First-principles data

With RPBE on rescaled r²SCAN geometries, we obtain for an unsupported 1.12-nm-thick nanosheet with (111) faces, made of RuAl in Pm$\bar{3}$m (13 atomic layers, Al-terminated on both sides, ordered H adlayer of 6.5 atoms/nm² on the top surface, T = 300 K, transport along [1$\bar{2}$1]) (remark: not checked against measurements) a ballistic conductance per unit width of 11.5 G₀/nm, a ballistic conductance normalised to cross-sectional area of 0.784 ×10¹⁵ S/m², an area-normalized ballistic conductance relative to bulk of 0.589, a conductivity relative to bulk at the same constant relaxation time of 0.313 and a ballistic conductance normalised by that of the bare film for the same transport direction of 1.09.
Calculations on the gas-phase dissociative ionization e⁻ + dioxane → C4H7O2⁺ (SMILES [CH]1COCCO1) + H + 2 e⁻ (parent molecule: 1,4-dioxane) with B2GP-PLYP-D3(BJ)//ωB97X-D3(BJ) (remark: this method's mean absolute error is over its lab check's limit) yield a 0 K thermochemical threshold energy of 10.41 eV.
Calculations on the gas-phase ion-pair formation e⁻ + NC4H8 → C4H7N⁺ (SMILES C1=NCCC1) + H⁻ + e⁻ (parent molecule: the neutral radical of the pyrrolidino ligand) with B2GP-PLYP-D3(BJ)//ωB97X-D3(BJ) (remark: not checked against measurements) yield a 0 K thermochemical threshold energy of 9.83 eV.
With rev-vdW-DF2, we obtain for the reaction AlH3(N(CH3)3)* → AlH3* + N(CH3)3* on Al-terminated θ-CuAl2(001) precovered with 8.2 Cl per nm² (in-plane cell area 1.46 nm²) (remark: this method missed its lab check on clean surfaces' barriers; the surface itself rearranges; no saddle, and the path may rise further) an E$_{a}$ along the proposed path (from the adsorbed reactant) of 1.43 eV.
With rev-vdW-DF2, we obtain for detachment of CH$_{2}$CCH$_{2}$ from surface-bound Co(CH$_{2}$CCH$_{2}$), with both CH$_{2}$CCH$_{2}$ and Co staying adsorbed, on Co(0001) (remark: this method missed its lab check; the program warned about an electronic state) an E$_{a}$ from the adsorbed reactant of 0.43 eV.
With scalar-relativistic CCSD(T), we obtain for the isolated neutral He–La diatomic system (lowest-lying state found, central collision (b = 0), energy in the centre-of-mass frame) (remark: not checked against measurements) a turning-point distance for a collision energy of 1000 eV of 0.2954 angstrom and a turning-point distance for a collision energy of 3000 eV of 0.1727 angstrom.
Calculations on H interstitial near the amorphous SiO$_{2}$/amorphous InGaZnO$_{4}$ interface (d = 0.6 Å from interface 2 into a-InGaZnO$_{4}$, bonding: 1 O (q = +1), 1 O (q = -1)) with TASK (remark: one site in one model; shallow levels aren't counted; the H stays a proton, with its electrons on the stack's own atoms; its depth differs with its charge) yield a stable charge state q at E$_{F}$ = E$_{V}$ (amorphous InGaZnO$_{4}$) of 1 e and a defect charge state with the Fermi level at the conduction band edge of amorphous InGaZnO$_{4}$ of -1 e.
Calculations on a Zn atom (neighbours O at 1.91, 1.92, 1.94 and 2.04 Å; nearest metal Zn at 2.86 Å; 2.08 Å from the defect) at an O vacancy (charge +2; the missing O was bonded to 3 In and 1 Zn; nearest metals Zn at 2.1 Å, In at 2.2 Å, In at 2.8 Å, In at 2.9 Å and Ga at 3.1 Å) in amorphous mixed oxide of indium, gallium and zinc in the atomic proportions 2:1:1 with HSE06 on r²SCAN geometries (remark: such values missed their lab check; a learned potential made the glass; includes a lasting rearrangement of the glass) yield a ⁶⁷Zn quadrupole coupling constant (C_Q) of 27.3 MHz and an EFG asymmetry parameter η of 0.84.
Calculations on the W interstitial in sapphire (Al$_{2}$O$_{3}$) (charge +1, spin 1/2, about Ci symmetry, nucleus: Al with 6 O at 1.79 to 2.22 Å and 1 W at 2.28 Å, 2.28 Å from the atom with the most spin, mean of 2 alike) with HSE06 (remark: the isotropic part lacks core polarization) yield an isotropic hyperfine parameter a for ²⁷Al of -25.4 MHz and a ²⁷Al anisotropic hyperfine constant b (A∥ = a + 2b) of 0.70 MHz.
Calculations on the N–vacancy complex (N$_{As}$–Vac$_{As}$) in GaAs (charge -1, C1 symmetry, local vibrational mode: the 2nd highest of 3) with HSE06 at r²SCAN's lattice yield a harmonic mode frequency ω (64-site supercell, Brillouin zone sampled at one point) of 457 cm⁻¹.
Calculations on Se-substitutional Br in freestanding ML InSe with HSE06 (remark: a carrier spreads over the cell; such sites, shapes and spins missed their lab check) yield a total spin magnetization for charge state 0 of 1 Bohr magnetons, a nearest-neighbor Br–In distance in charge state 0 of 2.83 angstrom and a Bader charge of the Br atom in charge state 0 of -0.58 e.
Calculations on the reaction MoCl5 → MoCl4* + Cl* on pristine Ir(111) (A = 1.02 nm² per cell) with optB88-vdW//r²SCAN+rVV10 (remark: r2SCAN+rVV10 missed its lab check on barriers) yield an activation energy E$_{a}$ referenced to the adsorbed state of 0.18 eV and a TS energy relative to separated reactants of -3.19 eV.
Calculations on SiHI_ad → SiI_ad + H_ad on TiSi$_{2}$(021) (C49 phase, Si termination, axes b > c > a) with r²SCAN+rVV10//rev-vdW-DF2 (remark: the same calculation in rev-vdW-DF2 missed its lab check) yield an E$_{a}$ from the adsorbed reactant of 0.36 eV.
Calculations on GaMe3 adsorbed on amorphous HfO2 with 6.7 OH per nm² (molecularly adsorbed at 0.84 per nm²) with r²SCAN+rVV10 (remark: one small patch, and a learned potential made the glass) yield an adsorbate charge state from Bader charge analysis (net charge, electron gain negative) of -0.07 e and an E$_{vac}$(after adsorption) − E$_{vac}$(before adsorption) of 0.59 eV.
Calculations on randomly distributed H interstitials in WSi$_{2}$ in I4/mmm (12.2 for every 100 atomic sites of the perfect crystal) with r²SCAN on PBEsol geometries yield a DOS at E$_{F}$ of 0.21 states/(eV atom).
Calculations on the recoil ejection of Cl from the surface of Cl/W(110) at a coverage of 4.7 atoms/nm² (Cl knocked outward at 0° to the surface normal, no atom higher, 3 Cl-W bonds to the substrate, 0.85 nm² supercell at 0 K) with r2SCAN (remark: this method missed its lab check on differences between elements' cohesive energies) yield a vertical dissociation energy for removing a neutral chlorine atom at fixed geometry of 4.26 eV.